1. gas-phase ligand exchange Ta((CH3)3CN)(N(CH3)2)3 + Al(CH3)3 → Ta((CH3)3CN)(N(CH3)2)2(CH3) + Al(N(CH3)2)(CH3)2: transition-state theory with Eckart tunneling on PW6B95-D3(BJ)//ωB97X-D3(BJ) (remark: not checked against measurements; overstated, as the saddle lies below the reactants; the pair may be trapped as a complex) log10 of the rate constant in cm³ molecule⁻¹ s⁻¹ (100 °C, high-pressure limit) -13.6, log10 of the rate constant in cm³ molecule⁻¹ s⁻¹ (200 °C, high-pressure limit) -14.4, log10 of the rate constant in cm³ molecule⁻¹ s⁻¹ (300 °C, high-pressure limit) -14.8, log10 of the rate constant in cm³ molecule⁻¹ s⁻¹ (400 °C, high-pressure limit) -15.0
2. the gas-phase oxidative addition RhCl3 + GeH4 → RhH(GeH3)Cl3: transition-state theory with Eckart tunneling on r²SCAN-D4//ωB97X-D3(BJ) (remark: the same calculation in ωB97M-V missed its lab check on rates; a ground state's spin is unsure; part of the path wasn't followed, so the barrier may be higher; overstated, as the saddle lies below the reactants; may be far slower at low pressure) log10 of the rate constant in cm³ molecule⁻¹ s⁻¹ (100 °C, high-pressure limit) -9.5, log10 of the rate constant in cm³ molecule⁻¹ s⁻¹ (200 °C, high-pressure limit) -9.5, log10 of the rate constant in cm³ molecule⁻¹ s⁻¹ (300 °C, high-pressure limit) -9.7, log10 of the rate constant in cm³ molecule⁻¹ s⁻¹ (400 °C, high-pressure limit) -10.0
3. exchange reaction SiBr4(g) + SiH2I2(g) → SiBr3I(g) + SiH2BrI(g): transition-state theory with Eckart tunneling on PBE0-D3(BJ)//ωB97X-D3(BJ) (remark: not checked against measurements) log10 of the rate constant in cm³ molecule⁻¹ s⁻¹ (100 °C, high-pressure limit) -37.1, log10 of the rate constant in cm³ molecule⁻¹ s⁻¹ (200 °C, high-pressure limit) -32.5, log10 of the rate constant in cm³ molecule⁻¹ s⁻¹ (300 °C, high-pressure limit) -29.5, log10 of the rate constant in cm³ molecule⁻¹ s⁻¹ (400 °C, high-pressure limit) -27.3
4. the gas-phase reaction MoCp2 + Si(OOH)(OSiH3)3 → MoH(OOSi(OSiH3)3)Cp2, second reactant: a molecular model of a hydroperoxide; surface modeled: silica: transition-state theory with Eckart tunneling on ωB97M-V//ωB97X-D3(BJ) (remark: not checked against measurements; needs a change of spin, so may be far slower; another path, which needs no crossing of spins, may set the rate) log10 of the rate constant in cm³ molecule⁻¹ s⁻¹ (100 °C, singlet path, high-pressure limit) -20.6, log10 of the rate constant in cm³ molecule⁻¹ s⁻¹ (200 °C, singlet path, high-pressure limit) -20.0, log10 of the rate constant in cm³ molecule⁻¹ s⁻¹ (300 °C, singlet path, high-pressure limit) -19.6, log10 of the rate constant in cm³ molecule⁻¹ s⁻¹ (400 °C, singlet path, high-pressure limit) -19.3
5. protolytic elimination of HCl from NbCl5 + PH3 to form Nb(PH2)Cl4 in the gas phase: transition-state theory with Eckart tunneling on ωB97M-V//ωB97X-D3(BJ) (remark: this method missed its lab check on rates) log10 of the rate constant in cm³ molecule⁻¹ s⁻¹ (100 °C, high-pressure limit) -25.7, log10 of the rate constant in cm³ molecule⁻¹ s⁻¹ (200 °C, high-pressure limit) -23.1, log10 of the rate constant in cm³ molecule⁻¹ s⁻¹ (300 °C, high-pressure limit) -21.3, log10 of the rate constant in cm³ molecule⁻¹ s⁻¹ (400 °C, high-pressure limit) -20.0
6. gas-phase reaction MoO2(acac)2 + SiH(NH2)3 → MoH(O)2(acac) + Si(NH2)3(OC(CH3)(CHC(O)(CH3))), second reactant: a molecular model of a hydride on nitride; surface modeled: silicon nitride; acac: acetylacetonate: transition-state theory with Eckart tunneling on PBE0-D3(BJ)//ωB97X-D3(BJ) (ωB97X-V for some structures) (remark: not checked against measurements; part of the path wasn't followed, so the barrier may be higher) log10 of the rate constant in cm³ molecule⁻¹ s⁻¹ (100 °C, high-pressure limit) -31.0, log10 of the rate constant in cm³ molecule⁻¹ s⁻¹ (200 °C, high-pressure limit) -27.8, log10 of the rate constant in cm³ molecule⁻¹ s⁻¹ (300 °C, high-pressure limit) -25.7, log10 of the rate constant in cm³ molecule⁻¹ s⁻¹ (400 °C, high-pressure limit) -24.2
7. gas-phase ligand exchange Rh(EtCp)(CO)2 + Al(CH3)3 → Rh(CH3)(CO)2 + Al(EtCp)(CH3)2: transition-state theory with Eckart tunneling on ωB97M-V//ωB97X-D3(BJ) (remark: not checked against measurements; one step's saddle wasn't found in DFT) log10 of the rate constant in cm³ molecule⁻¹ s⁻¹ (100 °C, high-pressure limit) -29.8, log10 of the rate constant in cm³ molecule⁻¹ s⁻¹ (200 °C, high-pressure limit) -25.9, log10 of the rate constant in cm³ molecule⁻¹ s⁻¹ (300 °C, high-pressure limit) -24.0, log10 of the rate constant in cm³ molecule⁻¹ s⁻¹ (400 °C, high-pressure limit) -22.7
8. gas-phase protolytic ligand exchange between Ga(CH3)3 and (CH3)2NNH2 forming Ga(CH3N(CH3)NH)(CH3)2 and CH4: transition-state theory with Eckart tunneling on PW6B95-D3(BJ)//ωB97X-D3(BJ) (remark: the same calculation in ωB97M-V missed its lab check on rates) log10 of the rate constant in cm³ molecule⁻¹ s⁻¹ (100 °C, high-pressure limit) -23.2, log10 of the rate constant in cm³ molecule⁻¹ s⁻¹ (200 °C, high-pressure limit) -21.7, log10 of the rate constant in cm³ molecule⁻¹ s⁻¹ (300 °C, high-pressure limit) -20.5, log10 of the rate constant in cm³ molecule⁻¹ s⁻¹ (400 °C, high-pressure limit) -19.7
9. the gas-phase protolysis TaCl2F3 + HCl → TaCl3F2 + HF: transition-state theory with Eckart tunneling on ωB97M-V//ωB97X-D3(BJ) (remark: this method missed its lab check on rates) log10 of the rate constant in cm³ molecule⁻¹ s⁻¹ (100 °C, high-pressure limit) -17.1, log10 of the rate constant in cm³ molecule⁻¹ s⁻¹ (200 °C, high-pressure limit) -16.3, log10 of the rate constant in cm³ molecule⁻¹ s⁻¹ (300 °C, high-pressure limit) -15.8, log10 of the rate constant in cm³ molecule⁻¹ s⁻¹ (400 °C, high-pressure limit) -15.4
10. protolytic elimination of HF from Ta(OH)2F3 + H2O to form Ta(OH)3F2 in the gas phase: transition-state theory with Eckart tunneling on PBE0-D3(BJ)//ωB97X-D3(BJ) (remark: the same calculation in ωB97M-V missed its lab check on rates) log10 of the rate constant in cm³ molecule⁻¹ s⁻¹ (100 °C, high-pressure limit) -16.1, log10 of the rate constant in cm³ molecule⁻¹ s⁻¹ (200 °C, high-pressure limit) -15.3, log10 of the rate constant in cm³ molecule⁻¹ s⁻¹ (300 °C, high-pressure limit) -14.8, log10 of the rate constant in cm³ molecule⁻¹ s⁻¹ (400 °C, high-pressure limit) -14.4
11. gas-phase ligand exchange Al(CH3)2Cl + Si(CH3)3(N(CH3)2) → Al(N(CH3)2)(CH3)Cl + Si(CH3)4: transition-state theory with Eckart tunneling on ωB97M-V//ωB97X-D3(BJ) (remark: not checked against measurements) log10 of the rate constant in cm³ molecule⁻¹ s⁻¹ (100 °C, high-pressure limit) -26.4, log10 of the rate constant in cm³ molecule⁻¹ s⁻¹ (200 °C, high-pressure limit) -24.6, log10 of the rate constant in cm³ molecule⁻¹ s⁻¹ (300 °C, high-pressure limit) -23.3, log10 of the rate constant in cm³ molecule⁻¹ s⁻¹ (400 °C, high-pressure limit) -22.4
12. the gas-phase ligand exchange In(CH3)3 + Si(CH3)3(N(CH3)2) → In(N(CH3)2)(CH3)2 + Si(CH3)4: transition-state theory with Eckart tunneling on PBE0-D3(BJ)//ωB97X-D3(BJ) (remark: not checked against measurements) log10 of the rate constant in cm³ molecule⁻¹ s⁻¹ (100 °C, high-pressure limit) -35.6, log10 of the rate constant in cm³ molecule⁻¹ s⁻¹ (200 °C, high-pressure limit) -31.9, log10 of the rate constant in cm³ molecule⁻¹ s⁻¹ (300 °C, high-pressure limit) -29.4, log10 of the rate constant in cm³ molecule⁻¹ s⁻¹ (400 °C, high-pressure limit) -27.6